Simulation summary

Calculations on an O atom (bonded to 2 In and 2 Ga; to 3 In and 1 Ga without the defect; 3.01 Å from the defect) at an O vacancy holding one H (charge -1; as H on metal; the missing O was bonded to 2 In, 1 Ga and 1 Zn; nearest metals Zn at 1.6 Å, In at 2.0 Å, In at 2.7 Å, Ga at 3.3 Å and Zn at 3.4 Å) in amorphous InGaZnO4 of low density (5.53 g/cm³) with HSE06 on r2SCAN geometries (remark: such values missed their lab check; a learned potential made the glass; metals trap two of the electrons, and in HSE06 such forms are almost never as stable as charge +1; includes a lasting rearrangement of the glass) yield a quadrupole coupling C_Q of ¹⁷O of -3.95 MHz.